Calculated properties

zinc-blende InP in F-43m, Er on In's site, neutral by r2SCAN meta-GGA → nearest-neighbor Er–P distance (4 P atoms) 2.66 angstrom, radial force constant k_r between Er and each of its 4 nearest P neighbours 6.4 eV/Å²